DFT results

ordered Cu₂GeSe₀.₅S₂.₅ in P1 / HSE12s / E_mix (ref. Cu₂GeSe₃ and Cu₂GeS₃, both Cc) 8.476 meV atom⁻¹
AuIn₃, (100)-oriented film, about 10 Å thick / LDA / electronic DOS in a window of about ±0.2 eV centered on the Fermi energy 0.410 states/eV per atom
Au₅InGe in P4/mmm, neutral interstitial B atom, 28-atom cell / PBEsol / electronic DOS in a window of about ±0.4 eV centered on the Fermi energy 0.320 states/eV per atom
LaYBC₂ in I4mm / LDA (remark: doubtful: it includes the strain energy of another functional's geometry) / formation energy -0.34 eV per atom
Mg₂FeGa₃ in P6₃/mmc, neutral antisite Ga on the Fe sublattice, 36-atom cell / r2SCAN / average outward displacement of the defect's nearest neighbors 0.116 Å / maximum host-atom displacement Δr_max 0.122 Å
Mo₂GaC MAX phase in P6₃/mmc, substitutional Ta on the Mo site, 1 in 16 / PBEsol / electronic DOS in a window of about ±0.4 eV centered on the Fermi energy 0.573 states/eV per atom
La5RuSe4 in I4/m / r2SCAN / formation energy -1.86 eV per atom
PdAuSb₂ in P3̄m1 / HSE06 (remark: doubtful: it includes the strain energy of another functional's geometry) / formation energy -0.31 eV per atom
(110) NbMnIrAl surface in F4̄3m, 6.4 Å film / PBEsol / average distance from each atom to its closest neighbor 2.569 Å / extent of the slab's atomic coordinates along the surface normal 4.557 Å / minimum interatomic distance 2.525 Å
TaNi in P4/nmm / r2SCAN / lattice parameter along the a axis 3.140 Å / c-axis length 5.780 Å
La₂PbI₂ in P3̄m1, two-dimensional crystal, 2 layers / r2SCAN+D3(BJ) / calculated energy band gap 0.49 eV
UV₂O₆ in P3̄1m, substitutional Nb on the vanadium site, 16.7% Nb / HSE06 / total spin magnetic moment of the cell 12 μB / max. atomic spin moment m_s 1.418 μB
monoclinic MgWO₄, substitutional Br on the O site (next to 1 W), 1 in 16 / r2SCAN (remark: doubtful: differences from other cells or methods may come from unequal k-meshes, smearings or other settings) / max. atomic spin moment m_s 0.423 μB
KHBrI in Pm, Cl substituting for I, 1 in 8 / PET-OMat-S (machine-learned potential) / ΔE_sub -0.96 eV
TaNbInC in P6̄m2 / r2SCAN+D3(BJ)+SOC / electronic DOS in a window of about ±0.4 eV centered on the Fermi energy 0.395 states/eV per atom
(001) V₂Mo₅ surface in C2/m, 6.8 Å film / r2SCAN / surface energy γ 3.48 J/m^2